DFT results

1. HfTlRbSe₃ [P2₁/m]: G0W0 from r2SCAN (with r2SCAN's spin-orbit coupling added) theoretical lowest direct energy gap at the G0W0 level including spin–orbit interaction 2.07 eV, theoretical ΔE_g (direct minus fundamental, SOC-corrected G0W0) 0.00 eV
2. TaLi₅O₅ [C2/m]: G0W0 from r2SCAN (with r2SCAN's spin-orbit coupling added) theoretical lowest direct energy gap at the G0W0 level including spin–orbit interaction 6.50 eV, theoretical ΔE_g (direct minus fundamental, SOC-corrected G0W0) 0.18 eV
3. Te₄O₉ [R-3]: G0W0 from r2SCAN (with r2SCAN's spin-orbit coupling added) theoretical lowest direct energy gap at the G0W0 level including spin–orbit interaction 4.30 eV, theoretical ΔE_g (direct minus fundamental, SOC-corrected G0W0) 0.14 eV
4. orthorhombic ZnGeN2 [Pna21]: G0W0 from r2SCAN (with r2SCAN's spin-orbit coupling added) theoretical lowest direct energy gap at the G0W0 level including spin–orbit interaction 3.45 eV, theoretical ΔE_g (direct minus fundamental, SOC-corrected G0W0) 0.00 eV
5. InMgAgTe₃ [Cm]: G0W0 from r2SCAN (with r2SCAN's spin-orbit coupling added) theoretical lowest direct energy gap at the G0W0 level including spin–orbit interaction 1.35 eV, theoretical ΔE_g (direct minus fundamental, SOC-corrected G0W0) 0.00 eV
6. thiogallate-type Al₂CdSe₄: G0W0 from r2SCAN (with r2SCAN's spin-orbit coupling added) theoretical lowest direct energy gap at the G0W0 level including spin–orbit interaction 3.58 eV, theoretical ΔE_g (direct minus fundamental, SOC-corrected G0W0) 0.00 eV
7. orthorhombic MgGeN₂: G0W0 from r2SCAN (with r2SCAN's spin-orbit coupling added) theoretical lowest direct energy gap at the G0W0 level including spin–orbit interaction 4.63 eV, theoretical ΔE_g (direct minus fundamental, SOC-corrected G0W0) 0.00 eV
8. hexagonal LaO₃H₃: G0W0 from r2SCAN (with r2SCAN's spin-orbit coupling added) theoretical lowest direct energy gap at the G0W0 level including spin–orbit interaction 6.49 eV, theoretical ΔE_g (direct minus fundamental, SOC-corrected G0W0) 0.00 eV